First-principles data

At the SevenNet-l3i5 (machine-learned potential) level, an yttrium-for-strontium substitution in SrZrB4C4 (P4/m, No. 83) (1/4 substitution) shows a substitution energy of -1.5 eV.

At the PET-OMat-S (machine-learned potential) level, a boron-for-silicon substitution (site 6 of 6) in CSi3 (P3m1, No. 156) (1/24 substitution) shows a substitution energy of -1.4 eV.

According to PET-OMat-S (machine-learned potential), a magnesium-for-sodium substitution in NaAlI4 (Pnma, No. 62) (1/4 substitution) has a substitution energy of 1.9 eV.

According to PBEsol, a nickel-for-lithium substitution in cubic Li2S (1/32 substitution) has a substitution energy of 3.0 eV.

According to PET-OMat-S (machine-learned potential), a copper-for-platinum substitution (6-fold site) in KPt2Se3 (R-3m, No. 166) (1/8 substitution) has a substitution energy of 1.6 eV.

According to LDA, an aluminum-for-zinc substitution in ZnSe (1/16 substitution) (remark: doubtful: it includes the strain energy of another functional's geometry) has a substitution energy of 1.0 eV.

At the BLYP+D3 level, a cadmium-for-aluminum substitution (site 2 of 2) in ordered In0.5Al0.5N (P3m1, No. 156) (1/8 substitution) (remark: doubtful: it includes the strain energy of another functional's geometry) shows a substitution energy of 4.8 eV.

At the PBE level, an indium-for-germanium substitution in ordered Ge0.25Si0.75 (R-3, No. 148) (1/8 substitution) shows a substitution energy of 0.4 eV.

At the PBEsol level, a nitrogen-for-oxygen substitution in MnO (R-3m, No. 166) (1/14 substitution) shows a substitution energy of 2.4 eV.

At the PBEsol level, a zirconium-for-titanium substitution in TiNbSi4 (F222, No. 22) (1/6 substitution) shows a substitution energy of 0.2 eV.

At the PET-MAD-S 1.6 (machine-learned potential) level, a scandium-for-calcium substitution in CaMg2 (P6_3/mmc, No. 194) (1/12 substitution) shows a substitution energy of 0.6 eV.

According to revPBE+D3(BJ), a bromine-for-selenium substitution in CdZn2S2Se (Imm2, No. 44) (1/5 substitution) (remark: doubtful: it includes the strain energy of another functional's geometry) has a substitution energy of 1.0 eV.

At the PBE level, a manganese-for-niobium substitution in TaNb2P3 (P-6m2, No. 187) (1/8 substitution) shows a substitution energy of 1.9 eV.

According to MACE-MPA-0 (machine-learned potential), S substituting for N (next to 2 Al and 2 Ga) in GaAl2N3 (P2) (1 in 12) has a substitution energy of 1.8 eV.

At the PBEsol level, an oxygen-for-nitrogen substitution (next to 3 Sn) in ordered Sn1.5Ge1.5N4 (R3, No. 146) (1/16 substitution) shows a substitution energy of -1.8 eV.

According to PBE+D3(BJ), a cadmium-for-gold substitution (site 3 of 3) in Cu4InAu3Sn4 (P4mm, No. 99) (1/6 substitution) (remark: doubtful: it includes the strain energy of another functional's geometry) has a substitution energy of 0.4 eV.